Computed values

Sr2MgS3 (strontium magnesium sulfide) in P-3m1, trigonal; r²SCAN shifted to the HSE06 gap; onset of direct absorption at 1 per μm 4.08 eV; calculated onset above band gap 0.61 eV; onset of direct absorption at 10 per μm 4.23 eV; direct absorption at 589 nm 0.00 per μm; efficiency of an ideal solar cell 0.5 μm thick by direct absorption 0.0 %
Cs3NdCr3O12 in C2/c; r²SCAN shifted to the HSE06 gap (remark: 4f levels left out); onset of direct absorption at 1 per μm 4.12 eV; calculated onset above band gap 0.09 eV; onset of direct absorption at 10 per μm 4.64 eV; direct absorption at 589 nm 0.00 per μm; efficiency of an ideal solar cell 0.5 μm thick by direct absorption 0.0 %
Ba3AmTa2O9 (barium americium tantalum oxide) in P-3m1, trigonal; r2SCAN; mean Bader charge (Ba) 1.58 e; mean Bader charge (Am) 1.77 e; mean Bader charge (Ta) 2.89 e; mean Bader charge (O) -1.37 e
Ba-Mg-In compound Ba2Mg6In3 in P-62m, hexagonal; r2SCAN; unscreened plasma energy of free electrons 3.23 eV; least unscreened plasma energy over polarisations 2.42 eV; lowest plasmon 9.94 eV; plasmonic quality −ε1/ε2 at 633 nm 0.21; sunlight absorbed by an opaque piece 38 %; daylight through a 10 nm film 29 %
La2B3Cl in P-6m2, hexagonal; r2SCAN; formation energy -1.05 eV/atom
SrGaSi (strontium gallium silicide) in P-6m2, hexagonal; r2SCAN; mean Bader basin volume (Sr) 20.0 Å³; mean Bader basin volume (Ga) 24.1 Å³; mean Bader basin volume (Si) 27.5 Å³
AgIrF7 (silver iridium fluoride) in Pnma, orthorhombic; r2SCAN; mean Bader basin volume (Ag) 15.6 Å³; mean Bader basin volume (Ir) 10.8 Å³; mean Bader basin volume (F) 15.3 Å³
Rb2In2Sb2O in C2/m, monoclinic; r²SCAN+rVV10; mean Bader charge (Rb) 0.78 e; mean Bader charge (In) 0.77 e; mean Bader charge (Sb) -0.87 e; mean Bader charge (O) -1.34 e